r²SCAN+rVV10 predicts that amorphous silicon phosphorus oxide (P/(Si+P) = 0.07) (remark: a learned potential made the glass) has a mass density (ρ) of 2.269 g cm⁻³, a Young's modulus of elasticity of 62.6 GPa, an avg. CN of cations of 3.99, a mean nearest-neighbour bond distance of 1.617 Å and a ΔE$_f$ of -2.90 eV per atom. r²SCAN+rVV10 predicts that amorphous Si57Al27Y16 oxide (remark: a learned potential made the glass) has a mass density (ρ) of 2.947 g cm⁻³, a Young's modulus of elasticity of 83.8 GPa, an avg. CN of cations of 4.44, a mean nearest-neighbour bond distance of 1.822 Å and a ΔE$_f$ of -3.17 eV per atom. r²SCAN+rVV10 gives amorphous gallium aluminum zinc indium oxide (Al/(Ga+Al+Zn+In) = 0.26, Zn/(Ga+Al+Zn+In) = 0.16, In/(Ga+Al+Zn+In) = 0.06) (remark: a learned potential made the glass) a mass density (ρ) of 4.797 g cm⁻³, a Young's modulus of elasticity of 110 GPa, an avg. CN of cations of 4.49, a mean nearest-neighbour bond distance of 1.896 Å and a ΔE$_f$ of -2.25 eV per atom. r²SCAN+rVV10 gives amorphous gallium germanium tungsten zinc oxide (Ge/(Ga+Ge+W+Zn) = 0.3, W/(Ga+Ge+W+Zn) = 0.2, Zn/(Ga+Ge+W+Zn) = 0.2) (remark: a learned potential made the glass) a mass density (ρ) of 5.123 g cm⁻³, a Young's modulus of elasticity of 65.1 GPa, an avg. CN of cations of 4.54, a mean nearest-neighbour bond distance of 1.860 Å and a ΔE$_f$ of -1.91 eV per atom. a learned potential predicts that a-Ge–Sb–S (11.5 at.% Ge, 15 at.% Sb and 73.5 at.% S) has a mass density (ρ) of 2.967 g cm⁻³ and a number density (ρ$_N$) of 35.60 atoms/nm³. r²SCAN+rVV10 gives a-SiLaON (30.7 at.% Si, 11.4 at.% La, 16.8 at.% O and 41.1 at.% N) (remark: a learned potential made the glass) a mass density (ρ) of 4.159 g cm⁻³, a Young's modulus of elasticity of 137 GPa, an avg. CN of cations of 4.73, a mean nearest-neighbour bond distance of 2.056 Å and a ΔE$_f$ of -1.84 eV per atom. r²SCAN+rVV10 gives amorphous titanium niobium oxide (Nb/(Ti+Nb) = 0.32) (remark: a learned potential made the glass) a mass density (ρ) of 4.122 g cm⁻³, a Young's modulus of elasticity of 105 GPa, an avg. CN of cations of 5.64, a mean nearest-neighbour bond distance of 1.944 Å and a ΔE$_f$ of -3.13 eV per atom. r²SCAN+rVV10 gives amorphous Ta50Bi30Pb20 oxide (remark: a learned potential made the glass) a mass density (ρ) of 8.078 g cm⁻³, a Young's modulus of elasticity of 54.2 GPa, an avg. CN of cations of 5.55, a mean nearest-neighbour bond distance of 2.173 Å and a ΔE$_f$ of -2.37 eV per atom.